Calculated properties

Formula; Symmetry; Case; Theory; Result
Cu2SnAg; P-6m2; -; DFT-PBE; "resistivity times mean free path, ρλ (in the basal plane) 8.220 10⁻¹⁶ Ω m²; resistivity times mean free path, ρλ (along c) 8.251 10⁻¹⁶ Ω m²"
GaAl5; C2/m; -; SevenNet-0 (machine-learned potential); volume 16.7 Å³ per atom
NbW3Se5Te3; Cm; +3% biaxial strain in the (100) plane, other dimensions held; PBE+D3(BJ); computed band gap 0.00 eV
SnSi3C2Ge2; P3m1; -; rev-vdW-DF2; formation energy 0.24 eV per atom